| crystal | case | theory | remark | result |
|---|---|---|---|---|
| CdTe | interstitial Te (Te_i), charge +2, atom: Cd with 4 Te at 2.74 to 3.20 Å, 3.2 Å from the defect | DFT-r2SCAN | metastable, as the same atoms form a lower defect | Bader charge of Cd (ground state) 0.58 e; change in the Bader charge of Cd (from the perfect crystal) -0.02 e |
| single Cd atom on unsupported 1H-phase WS2 monolayer with a W vacancy and three of the S atoms bonded to it also missing, cut from the upper face | adsorption minimum, atom coming from beneath the sheet | r2SCAN+rVV10 | - | Bader charge of Cd 0.54 e; Hirshfeld moment of Cd 0.00 μB; net spin moment 0.0 μB; shortest Cd-S distance 2.60 Å; shortest Cd-W distance 2.85 Å |